{"formula": "rhombohedral Ca1 Ir1 Rh3 Sr1", "sg": "No. 160", "xc": "LAK", "N(E) within ~0.2 eV of E_F [states/eV per atom]": 0.914}
{"formula": "trigonal Ca3 Mo1 O9 Y2", "sg": "No. 164", "xc": "evGW0@r²SCAN", "calculated bandgap [eV]": 3.91}
{"formula": "rhombohedral Cl3 Pb1 Rb1", "sg": "No. 167", "xc": "DFT (PBEsol)", "m_e* [m0]": 0.45}
{"formula": "Ni2CoSn", "sg": "F-43m", "xc": "BEEF-vdW", "N(E) within ~0.2 eV of E_F [states/eV per atom]": 1.490, "average Fermi velocity [10⁵ m/s]": 2.090, "spin polarisation near the Fermi level [%]": -58.87, "maximum local spin moment [μB]": 1.050}
{"formula": "La5As4P", "sg": "R-3m", "xc": "MS0", "remark": "doubtful: it includes the strain energy of another functional's geometry", "ΔE_f [eV/atom]": -1.67}
{"formula": "orthorhombic Cr2 In1 Mo3 V6", "sg": "No. 71", "xc": "r²SCAN+SOC", "calculated bandgap [eV]": 0.00}
{"formula": "Pt2Co5Ni3", "sg": "P3m1", "case": "at 20 GPa", "xc": "DFT (PBEsol)", "relative volume variation [%]": -6.826}
{"formula": "triclinic C14H10N4O4", "sg": "No. 2", "case": "P = 1 GPa", "xc": "DSH", "calculated E_g (direct) [eV]": 6.476}
{"formula": "monoclinic ordered Cd0.625Zn0.375S0.875Te0.125", "sg": "No. 8", "xc": "PET-OMat-S (machine-learned potential)", "remark": "without LO-TO splitting", "highest optical phonon frequency at Γ [cm-1]": 293}
{"formula": "trigonal Br6 Ga1 In1 Mn1", "sg": "No. 149", "xc": "TASK", "net spin moment [μB per atom]": 0.56}
{"formula": "In2GaScN4", "sg": "Amm2", "xc": "PET-OMat-S (machine-learned potential)", "V/N [Å3/atom]": 14.6}
{"formula": "orthorhombic Lu2 Ni2 Zn1", "sg": "No. 71", "xc": "optPBE-vdW", "V/N [Å3/atom]": 17.7}
{"formula": "monoclinic Al2 B1 In1 N4", "sg": "No. 10", "xc": "hybrid DFT (HSE06)", "calculated E_g (direct) [eV]": 2.605}
{"formula": "monoclinic Cd3 I3 Sb1", "sg": "No. 6", "xc": "DFT (r2SCAN)", "avg. NN distance at the Cd site (4 neighbors) [Å]": 2.877}
{"formula": "HgZn4S3Se2", "sg": "I-4m2", "xc": "MGGAC", "calculated bandgap [eV]": 2.00}
{"formula": "hexagonal Al1 La1 Ni1", "sg": "No. 189", "xc": "vdW-DF2", "ΔE_f [eV/atom]": -0.60}
{"formula": "tetragonal Cd1 Pd1 Sr2", "sg": "No. 123", "xc": "vdW-DF2", "N(E) within ~0.2 eV of E_F [states/eV per atom]": 0.634, "Voigt–Reuss–Hill shear modulus [GPa]": 14.44, "E_Hill [GPa]": 37.34, "elastic tensor component C11 [GPa]": 52.96, "elastic tensor component C12 [GPa]": 19.37, "elastic tensor component C13 [GPa]": 20.66}
{"formula": "orthorhombic S2 Sb1 Sc4", "sg": "No. 63", "case": "biaxially strained by -3% in the (001) plane", "xc": "hybrid DFT (HSE06)", "V/N [Å3/atom]": 19.6}
{"formula": "tetragonal Mo1 Nb1 O5", "sg": "No. 129", "xc": "mBEEF", "ΔE_f [eV/atom]": -2.51}
{"formula": "PbHg3Se3Te", "sg": "Pmm2", "xc": "hybrid DFT (HSE06)", "calculated E_g (direct) [eV]": 1.493}
{"formula": "Pu4As3P", "sg": "Pm-3m", "case": "+1.5% biaxial strain in the (001) plane", "xc": "AM05", "N(E) within ~0.2 eV of E_F [states/eV per atom]": 3.953, "spin polarisation near the Fermi level [%]": 97.81, "maximum local spin moment [μB]": 4.920}
{"formula": "CoCu15", "sg": "P-6m2", "xc": "DFT (r2SCAN)", "ΔE_f [eV/atom]": 0.06}
{"formula": "monoclinic Ca1 Cu3 Si2", "sg": "No. 12", "xc": "SevenNet-0 (machine-learned potential)", "remark": "without LO-TO splitting", "highest optical phonon frequency at Γ [cm-1]": 451}
{"formula": "tetragonal C4 Nb4 V1", "sg": "No. 87", "xc": "DFT (PBEsol)", "ΔE_f [eV/atom]": -0.64}